Calculations on the (11-20) surface of MoRuGe [P-6m2] (4.2 Å film) with r2SCAN yield a surface energy σ of 2.17 J/m^2. With vdW-DF3-opt2, we obtain for an I dopant on a Te site (ITe) (site 2 of 4) in HfTiSe2Te2 [P3m1] (1 in every 12 substituted) a D(E) averaged from about 0.4 eV below to about 0.4 eV above EF of 0.462 states/eV per atom. Calculations on HfCuAl5 [P4/mmm] with vdW-DF2 yield a D(E) averaged from about 0.4 eV below to about 0.4 eV above EF of 0.428 states/eV per atom. Calculations on a (001)-oriented ReSeTe surface [F-43m] (5.1 Å thick film) with PBEsol yield a work function of 4.71 eV. With BEEF-vdW, we obtain for a (100)-oriented Ga2I3 surface [P21/c] (12.8 Å thick film) an electron affinity of 3.72 eV. Calculations on a Cu dopant on a Fe site (CuFe) (next to 4 Fe and 4 Ge) in inverse Heusler Fe2CoGe (with 25% copper) with LDA yield a D(E) averaged from about 0.4 eV below to about 0.4 eV above EF of 0.840 states/eV per atom, a spin polarization near EF of -40.57 %, a total spin magnetic moment of the cell of 8.891 Bohr magnetons and a maximum local spin moment of 2.551 Bohr magnetons. With optB88-vdW, we obtain for a neutral N vacancy (VN) (next to 3 Al and 1 Ga) in GaAl2N2As [P1] (24-atom supercell) a D(E) averaged from about 0.4 eV below to about 0.4 eV above EF of 0.145 states/eV per atom. With PBEsol, we obtain for a (11-20)-oriented Nb4AlC2P surface [P-6m2] (6.4 Å thick film) a D(E) averaged from about 0.2 eV below to about 0.2 eV above EF of 0.679 states/eV per atom. Calculations on Ba2Al4Si3Ge [C222] with r2SCAN yield a unit-cell parameter a of 6.649 Å, a unit-cell parameter b of 6.703 Å and a cell parameter along the c axis of 9.986 Å. Calculations on the (110) surface of CsNa2Bi [Fm-3m] (5.7 Å film) with PBEsol yield an ionisation energy of 2.15 eV. With r2SCAN, we obtain for Zn substituting for Si in Mn3Si [Fm-3m] (1 in 8) (remark: doubtful: the cells may be in different spin or electronic states, so their differences needn't come from the stated change) a unit-cell parameter a of 5.679 Å, an average nearest-neighbor distance at the 8-coordinate dopant site of 2.513 Å and a ΔV_atom/V_atom of 5.988 %. Calculations on a (100)-oriented InGa2Sn surface [P4/nmm] (9.8 Å thick film) with LDA yield a D(E) averaged from about 0.2 eV below to about 0.2 eV above EF of 0.508 states/eV per atom. With r2SCAN, we obtain for a neutral Y vacancy (14-fold site) in Y3RhZn2 [P4/mmm] (24-atom cell) a mean outward NN displacement Δr around the defect of -0.176 Å and a greatest distance moved by any host atom of 1.536 Å. With HSE06, we obtain for Sn2BiSbS5 [Cm] a computed band gap Eg of 0.25 eV. Calculations on CsRbCdSnTe4 [I222] with PET-MAD-S 1.6+D3(BJ) (machine-learned potential) yield a Rb2CdSnTe4–Cs2CdSnTe4 mixing energy (I-42m endmembers as reference) of 3.824 meV atom⁻¹. Calculations on a (10-11)-oriented SrRu2O6 surface [P-31m] (10.2 Å thick film) with r2SCAN yield an average nearest-neighbour interatomic distance of 1.915 Å, a film thickness t from the outermost nuclear positions of 9.663 Å and a minimum distance between any two atoms of 1.714 Å. With r2SCAN+rVV10, we obtain for LaRuCo2 [R3m] (remark: doubtful: it includes the strain energy of another functional's geometry) a ΔHf of 0.02 eV/atom. Calculations on Ga substituting for Zn (next to 4 Ru and 8 Zn) in RuAg2Zn5 [C2/m] (1 in 20) with r2SCAN-L (remark: doubtful: it includes the strain energy of another functional's geometry) yield an energy of substitution of 0.04 eV. Calculations on a 2D sheet of Ti2TeSe6 [C2/m] (3L) with MS-B86bl yield an electron affinity of 5.01 eV. With PBEsol, we obtain for a Mn dopant on a Ti site (MnTi) (8-fold site) in Ti5Ge3O [P63/mcm] (1 in every 20 substituted) a D(E) averaged from about 0.4 eV below to about 0.4 eV above EF of 0.603 states/eV per atom. With LDA, we obtain for a (010)-oriented CoCu2Al4 surface [Cm] (6.9 Å thick film) a work function of 4.41 eV. Calculations on Sc5Ti3N8 [R-3m] with HSE06 yield a ΔHf of -2.00 eV/atom. Calculations on a neutral Ni vacancy (VNi) (7-fold site) in SrNi3Si2 [P63/mmc] (relative to the pure elements, supercell of 36 atoms) with r2SCAN yield a formation energy of 1.40 eV. With r2SCAN, we obtain for neutral antisite vanadium on the Te sublattice (site 1 of 4) in WMo2VTe8 [P-6m2] (36-atom supercell) a total spin magnetic moment of the cell of 3.913 Bohr magnetons and a maximum local spin moment of 1.473 Bohr magnetons. With PET-OMat-S (machine-learned potential), we obtain for Zr10MoW [P-1] an incompressibility of 85 GPa. Calculations on NbCo8 [Immm] with PBEsol yield a computed band gap Eg of 0.00 eV. With BEEF-vdW, we obtain for a (110) film of Sr3CaZn2 (about 8 Å thick, with Ba for the outermost Ca) a D(E) averaged from about 0.2 eV below to about 0.2 eV above EF of 1.030 states/eV per atom. With PBEsol, we obtain for ZnCdV2O7 [C2] a θD from the mean sound velocity of 328.3 K. Calculations on Si substituting for Ge in Co4Ga3Ge [R3] (1 in 4) with r2SCAN yield a unit-cell parameter a of 6.538 Å, a cell parameter along the c axis of 7.854 Å, an average nearest-neighbor distance at the 13-coordinate dopant site of 2.608 Å and a ΔV_atom/V_atom of -0.509 %. Calculations on a neutral Y vacancy (VY) in YFe2GeP [I4mm] (relative to the pure elements, supercell of 25 atoms) with vdW-DF-cx (remark: doubtful: it includes the strain energy of another functional's geometry) yield a formation energy of 4.81 eV. Calculations on ZrAgZn2 [Fm-3m] with TM (remark: doubtful: it includes the strain energy of another functional's geometry) yield a ΔHf of -0.19 eV/atom. Calculations on ScTiIrNi [F-43m] with MACE-MPA-0 (machine-learned potential) yield an incompressibility of 165 GPa.